Computed values

Mn$_2$Pd$_3$Ag (P4/mmm) by DFT-r2SCAN => ⟨q$_{Bader}$⟩(Mn) 0.82 e, ⟨q$_{Bader}$⟩(Pd) -0.57 e, ⟨q$_{Bader}$⟩(Ag) 0.07 e
Zr$_2$Ta$_3$Ru (P6$_3$/mmc) by DFT-r2SCAN => ⟨q$_{Bader}$⟩(Zr) 1.32 e, ⟨q$_{Bader}$⟩(Ta) -0.22 e, ⟨q$_{Bader}$⟩(Ru) -1.98 e
CaPtAl4Ge2 (R-3m) by DFT-r2SCAN => ⟨q$_{Bader}$⟩(Ca) 1.41 e, ⟨q$_{Bader}$⟩(Pt) -4.13 e, ⟨q$_{Bader}$⟩(Al) 1.88 e, ⟨q$_{Bader}$⟩(Ge) -2.40 e
Y$_2$RhPtIn$_4$ (Amm2) by DFT-r2SCAN => ⟨q$_{Bader}$⟩(Y) 1.69 e, ⟨q$_{Bader}$⟩(Rh) -1.39 e, ⟨q$_{Bader}$⟩(Pt) -1.73 e, ⟨q$_{Bader}$⟩(In) -0.07 e
Ta$_2$CoRh (P4/mmm) by DFT-r2SCAN => ⟨q$_{Bader}$⟩(Ta) 0.96 e, ⟨q$_{Bader}$⟩(Co) -0.82 e, ⟨q$_{Bader}$⟩(Rh) -1.10 e
La$_3$Ge$_2$ (P4/mbm) by DFT-r2SCAN => ⟨q$_{Bader}$⟩(La) 1.04 e, ⟨q$_{Bader}$⟩(Ge) -1.56 e
ScH2Br (R-3m) by r2SCAN+rVV10 => ⟨q$_{Bader}$⟩(Sc) 1.82 e, ⟨q$_{Bader}$⟩(H) -0.60 e, ⟨q$_{Bader}$⟩(Br) -0.62 e
CsCl-type SnTe by r2SCAN+rVV10 => ⟨q$_{Bader}$⟩(Sn) 0.62 e, ⟨q$_{Bader}$⟩(Te) -0.62 e
CsGdTeSe (P63mc) by r2SCAN+rVV10 => ⟨q$_{Bader}$⟩(Cs) 0.76 e, ⟨q$_{Bader}$⟩(Gd) 1.82 e, ⟨q$_{Bader}$⟩(Te) -1.24 e, ⟨q$_{Bader}$⟩(Se) -1.34 e
FeAl$_6$ (Cmcm) by DFT-r2SCAN => ⟨q$_{Bader}$⟩(Fe) -4.81 e, ⟨q$_{Bader}$⟩(Al) 0.80 e
SrAg$_2$Sn$_2$ (C2/m) by DFT-r2SCAN => ⟨q$_{Bader}$⟩(Sr) 1.42 e, ⟨q$_{Bader}$⟩(Ag) -0.40 e, ⟨q$_{Bader}$⟩(Sn) -0.31 e
Sr$_2$Ru$_2$As$_2$N (C2/m) by DFT-r2SCAN => ⟨q$_{Bader}$⟩(Sr) 1.40 e, ⟨q$_{Bader}$⟩(Ru) 0.03 e, ⟨q$_{Bader}$⟩(As) -0.80 e, ⟨q$_{Bader}$⟩(N) -1.26 e
Nb$_2$NiP (P2$_1$/m) by DFT-r2SCAN => ⟨q$_{Bader}$⟩(Nb) 1.11 e, ⟨q$_{Bader}$⟩(Ni) -0.89 e, ⟨q$_{Bader}$⟩(P) -1.33 e
Ag$_4$AlF$_7$ (C2/m) by DFT-r2SCAN => ⟨q$_{Bader}$⟩(Ag) 0.77 e, ⟨q$_{Bader}$⟩(Al) 2.64 e, ⟨q$_{Bader}$⟩(F) -0.82 e
Sr2PdIn2 (C2/m) by DFT-r2SCAN => ⟨q$_{Bader}$⟩(Sr) 1.33 e, ⟨q$_{Bader}$⟩(Pd) -1.24 e, ⟨q$_{Bader}$⟩(In) -0.71 e
V3W3Al (P-1) by DFT-r2SCAN => ⟨q$_{Bader}$⟩(V) 0.52 e, ⟨q$_{Bader}$⟩(W) -0.82 e, ⟨q$_{Bader}$⟩(Al) 0.91 e